{"formula": "TiHf₄NbC₆", "sg": "P3m1", "case": "tungsten-for-hafnium substitution (site 1 of 4), 1 in 16", "xc": "DFT-PBEsol", "remark": "doubtful", "substitutional energy [eV]": 1.5}